monoclinic Hf8Co4Sn3Sb in Cm
functional: HSEsol
density of electronic states g(E) within roughly 0.4 eV on either side of the Fermi level: 0.510 states/eV per atom

orthorhombic Ca2MgSe3 in Immm
functional: DFT-PBEsol
remark: doubtful
electron effective mass m*: 0.39 m_e

linzhiite (iron disilicide), substitutional Ge impurity at the Si site (GeSi), on 1 of 16 sublattice sites
functional: MACE-MPA-0 (machine-learned potential)
ΔE_sub: 0.59 eV

orthorhombic Rh2PtCuAl8 in C222, substitutional Co impurity at the Cu site (CoCu), on 1 of 4 sublattice sites
functional: DFT-PBEsol
ΔE_sub: -0.52 eV

zinc-blende ZnS in F-43m
functional: AM05
theoretical largest gap near E_F: 2.148 eV
theoretical E_LUMO − E_HOMO: 2.148 eV
experimental value: band gap = 3.6 eV (β, 0 K)

tetragonal Sr2AuCu3Sn4 in P-4m2, neutral Sn vacancy defect (VSn) (site 1 of 3), cell size N_atoms = 30
functional: optB88-vdW
density of electronic states g(E) within roughly 0.4 eV on either side of the Fermi level: 0.425 states/eV per atom

monoclinic Ti2Pt6CuAg3 in Cm
functional: DFT-r2SCAN
D_calc: 14.95 g cm⁻³
average nearest-neighbour interatomic distance: 2.696 Å
unit cell dimension a: 8.084 Å
cell parameter along the b axis: 7.534 Å
lattice constant c: 6.358 Å
β angle of the conventional unit cell: 108.5 degrees

tetragonal RhPt2Ni2Al5 in P4/mmm
functional: DFT-r2SCAN
atomic volume: 13.1 Å^3/atom

tetragonal Rb2TeBr4I2 in I4/m, (101) surface plane, slab thickness = 19.1 Å
functional: r2SCAN+rVV10
CBM depth below vacuum: 4.09 eV

Ge3Si2C in I-4m2, (100) surface, 5.5 Å film, hydrogen-capped
functional: DFT (LDA)
CBM depth below vacuum: 3.81 eV

Fr2CdSe2 in Ibam, neutral H interstitial, 30-atom cell
functional: DFT-r2SCAN
remark: doubtful
max. atomic spin moment m_s: 0.731 Bohr magnetons

monoclinic Sr3PbGe2Se8 in C2
functional: PET-OMAD-S (machine-learned potential)
modulus of rigidity (Hill average): 14.84 GPa
aggregate Young's modulus Y (VRH): 38.31 GPa
highest zone-center phonon frequency of the computed cell: 273.6 1/cm
excess enthalpy over a mechanical mixture of Ama2 Sr2GeSe4 and Ama2 Pb2GeSe4: -0.748 meV per atom
polycrystalline Poisson's ratio ν (Hill average): 0.291
polycrystalline longitudinal sound velocity: 3.078 km/s

Ta3GeSi5, (001) film, about 13 Å thick ({0001} on the underlying hexagonal axes), with Pt for the outermost Si
functional: DFT-PBEsol
WF: 4.96 eV

tetragonal Ga4N3P in I-42m
functional: SCAN
theoretical largest gap near E_F: 1.039 eV
theoretical E_LUMO − E_HOMO: 1.039 eV

monoclinic Y2PtSi in P2_1/m, (001) surface plane, slab thickness = 14.6 Å
functional: HSEsol+SOC
remark: doubtful: it includes the strain energy of another functional's geometry
E_surf: 1.38 J/m2

tetragonal AuGeAs2 in I-42d, substitutional Cu impurity at the Au site (CuAu), on 1 of 8 sublattice sites
functional: r2SCAN+SOC
density of electronic states g(E) within roughly 0.4 eV on either side of the Fermi level: 0.406 states/eV per atom